Crystal, Space group, Case, Theory, Remark, Result
NpPt₃, P6₃/mmc, -, PBEsol, -, density of states within about 0.4 eV of the Fermi level 1.946 states/eV per atom; spin polarisation near the Fermi level 92.31 %; largest spin moment on one atom 2.958 μB
In₂NP, P3m1, "S-on-N substitution (site 1 of 3), 1 in every 9 substituted", PET-OMat-S+D3(BJ) (machine-learned potential), -, substitution energy -1.88 eV
Ti₂IrRh₉, P4/mmm, "neutral vacant Ti site, 48 atoms per supercell, pure elements as reference", HSE06, doubtful: it includes the strain energy of another functional's geometry, formation energy 5.31 eV
MoAl(110) surface, Fd-3m, 4.4 Å thin film, SevenNet-l3i5 (machine-learned potential), -, surface energy 1.77 J/m²
Ag2MnGeS4, I-4, "neutral Mn vacancy, 32-atom cell", PBEsol+DMFT, -, largest lasting moment of a d shell in the paramagnet 4.736 μB; largest instantaneous moment of a d shell 4.765 μB
TiMoAlN, P-3m1, "C substituting for N (next to 6 Mo), 1 in 8", r2SCAN, -, density of states within about 0.4 eV of the Fermi level 0.539 states/eV per atom
LaScNi₂Ga₂(10-10) surface, P-3m1, 14.7 Å thin film, PBEsol, "doubtful: the cells may differ in a second way, such as a distortion that only some of them made, so their differences needn't come from the stated change", density of states within about 0.2 eV of the Fermi level 0.731 states/eV per atom
La2Au3Cu, Pmm2, "Ni substituting for Au (next to 3 Au), 1 in 12", r2SCAN, -, substitution energy 1.11 eV